{"formula": "Cu3Ni2", "sg": "C2/m", "case": "(001) in-plane biaxial strain of +1%", "xc": "revPBE", "remark": "doubtful", "density of states N(E) averaged over approximately E_F ± 0.2 eV [states/eV per atom]": 0.766}